Calculated properties

According to PBEsol, Y-substituted polar orthorhombic HfO2 with Y on 6.25% of cation sites and 1.56% of the O sites vacant to compensate it ((001) film at 0% biaxial strain, one quasi-random Hf30Y2O63 cell, single domain, axis 1 the long one and 3 along the polarization as counted from fluorite) (remark: not checked against measurements) has a piezoelectric constant e33 of -1.26 C/m², a piezoelectric constant e31 of -1.30 C/m², a piezoelectric constant e32 of -1.32 C/m², a piezoelectric constant e15 of -0.19 C/m² and a piezoelectric constant e24 of 0.65 C/m².
According to transition-state theory on optB88-vdW//r2SCAN+rVV10, the reaction O-H* + HfCp(NMe2)3 → O-Hf(C5H5)(NMe2)2* + HNMe2 (HfCp(NMe2)3 = (cyclopentadienyl)tris(dimethylamido)hafnium) on a-MoO3 with 4.1 OH/nm² (Mo native oxide model) (1.46 nm² cell, gas at 10 Pa) (remark: r2SCAN+rVV10 missed its lab check on sticking probabilities; an electron probably moves on adsorption; an upper limit; its electronic state is in doubt; no saddle was found; one patch of a glass that a learned potential made) has a log₁₀ of the net reaction rate per surface site (s⁻¹) at 150 °C, side reactions ignored of 4.1, a log₁₀ of the net reaction rate per surface site (s⁻¹) at 250 °C, side reactions ignored of 4.1, a log₁₀ of the net reaction rate per surface site (s⁻¹) at 350 °C, side reactions ignored of 4.0 and a log₁₀ of the net reaction rate per surface site (s⁻¹) at 450 °C, side reactions ignored of 4.0.
At the HSE06 on r2SCAN+rVV10 geometries level, a parallel bilayer of BN in Ab Bc stacking (under a vertical pressure of 8 GPa, sites lettered from the bottom, anions in capitals) (remark: not checked against measurements) shows a VB edge position at K relative to E_vac on the upper side of -6.414 eV, a VBM weight on layer 1 from the bottom of 100 %, a VBM weight on layer 2 from the bottom of 0.00 %, a M-point conduction-band minimum (CBM) measured from the upper-surface vacuum level of -0.745 eV, a layer-resolved CBM weight (layer 1, numbered bottom to top) of 32 % and a layer-resolved CBM weight (layer 2, numbered bottom to top) of 68 %.
At the r2SCAN on r2SCAN+rVV10 geometries level, a surface O atom (bonded to Hf, and to Hf of the adsorbate; accepting an H bond from O; level with the adsorbate-free surface's top heavy atom) beside the adsorbed product of the step O-Hf(NMe2)3* + O3 → O-Hf(NMe2)2(NMeCH2-OOOH)* (earlier: Hf(NMe2)4 binds at O-H and loses NMe2 as HNMe2) on hydroxylated monoclinic HfO2(-111), with 2.3 terminal OH and 2.3 bridging OH per nm² (coverage 0.76 per nm²) (remark: the product may have lower forms) shows a ground-state Bader charge of O of -1.25 e and a Bader charge on O in the core-hole state, including the charge of the hole of -0.76 e.
According to r2SCAN ΔSCF, Au on Si's site next to interstitial O in diamond cubic Si [Fd-3m] (charge -1, atom: Au with 4 Si at 2.36 to 2.39 Å and 1 O at 2.89 Å, part of the defect) (remark: such values missed their lab check, which had only other elements; the reference defect: the ground state's spin is unsure; one k-point can split like atoms by about 0.3 eV; the frozen core may make Au's shifts too large) has an initial-state term of ΔE_B(Au 4f) (reference: Au on the Si site, defect charge -1) of 0.02 eV.
According to r2SCAN molecular dynamics, the recoil ejection of O(CH3) from the surface of α-cristobalite SiO2(101) with 4.9 OCH3 per nm² (kick along the outward normal to the group O(CH3) as a whole, which has 1 O-Si bond to the surface and whose O lies 1.83 Å below the highest atom, 1.63 nm² cell at 0 K, one trajectory after a recoil of 7.224 eV) has a normal component of the O(CH3) kinetic energy after 177.69 fs of 0.19 eV.
According to LDA, the midpoint geometry between the AbA-BcB and AbA-CaC stacking orders of R-type bilayer WSe2 (sites lettered from the bottom, anions in capitals) (remark: not checked against measurements) has a ΔE relative to AbA BcB stacking of 18.60 meV per unit cell and an interlayer distance between facing atomic planes of 3.221 Å.
According to rev-vdW-DF2//r2SCAN+rVV10, the reaction [C2F3O2]* + HfCl4 → Cl* + [C2F3O2]HfCl3 at a full inhibitor layer of CF3COOH (bound by CF3COOH + NH2* → C2O2F3* + NH3; 3.4 per nm²) on a-Si3N4 slab terminated by NH2 (4.3 nm⁻²) and NH (4.3 nm⁻²) (1.16 nm² cell) (remark: not checked against measurements; its edge-sharing tetrahedra may be unusually reactive; one patch of a glass that a learned potential made; the slab has a lower form) has a ΔE‡ relative to the separated reactants of 1.15 eV, an energy barrier with respect to the adsorbed state of 1.83 eV, an energy change of reaction from isolated reactants to adsorbed products of 0.20 eV and an overall energy change of reaction from isolated reactants to isolated products of 0.36 eV.